DFT results

compound, space group, method, calculated band gap [eV]
SnMo3Se2Te6, P3m1, M06-SX, 0.00